First-principles data

[RPBE] interstitially dissolved carbon at the asymmetric 64° boundary between (8 -9 1 12) and (3 2 -5 -18) facing planes in hcp ruthenium, number 3 of 106 candidate sites, most stable first, ranked by a machine-learned force field, solute areal density 0.8 nm⁻² (remark: not checked against measurements): segregation energy from its most stable site in bulk Ru (negative if bound) = -1.41 eV